Within PBEsol + Boltzmann transport with a constant mean free path, strontium zinc silicide (SrZnSi) (P63/mmc, #194) (r2SCAN structure) (remark: the same calculation in r2SCAN missed its lab check; the mean Hall coefficient's sign depends on the scattering that is assumed; may not be converged; so anisotropic that a polycrystal's value can lie far from the mean) is found to have a 295 K ordinary Hall coeff. (low field, B along a, − for electrons, + for holes) of -15.4 ×10⁻¹⁰ m³/C, an ordinary part of the weak-field Hall coefficient at 295 K for H//c (R_H < 0 if electron-like) of 3.29 ×10⁻¹⁰ m³/C and an ordinary Hall coefficient R_0 in the weak-field limit at 295 K, averaged over directions (negative for electron-like carriers) of -9.14 ×10⁻¹⁰ m³/C.